Calculated properties

| Formula | System | Method | Remark | net Ni growth per cycle at 200 °C [atoms/nm²] |
|---|---|---|---|---|
| thermal ALD of Ni on Ni(111) from Ni(acac)2, then AlH3(N(CH3)3) | doses: 10 Pa for 2 s then 100 Pa for 10 s, with 5 s purges, acac: acetylacetonate | a mean-field microkinetic model on optB88-vdW//rev-vdW-DF2 (worse than guessing on published processes) | this model missed its lab check; the model has no sink for the precursor's carbon, so any that stays limits growth; the cycles deposit an excess of the co-reactant's metal, off the film's composition, with solid Al2O3 favoured; the co-reactant alone keeps depositing its own metal | 0.18 |